Simulation summary

With rev-vdW-DF2, we obtain for Sn₂MgO₃ (P4mm) an energy of formation of -1.77 eV/atom. With PET-MAD-S 1.6 (machine-learned potential), we obtain for colquiriite-type GaCaLiF₆ an energy of formation of -3.46 eV/atom. With revPBE, we obtain for Cu₃IrZr₄ (P4/mmm) an energy of formation of -0.32 eV/atom. With DFT-PBE, we obtain for zinc-blende GaAs (F-43m) an energy of formation of -0.35 eV/atom. Experiment gives GaAs (F-43m) a formation enthalpy of -0.368 eV/atom (298 K). With PW91, we obtain for TiW₄CN₄ (P3m1) (remark: doubtful: it includes the strain energy of another functional's geometry) an energy of formation of -0.40 eV/atom. Calculations on MnNb (Cmmm) with DFT-PBEsol yield an energy of formation of 0.09 eV/atom. With PBE+U, we obtain for Sn₁₂EuK₁₀ (I-43m) an energy of formation of -0.35 eV/atom. Calculations on CrLi₂Na₂O₄ (Cmcm) with PBE+U yield an energy of formation of -2.02 eV/atom.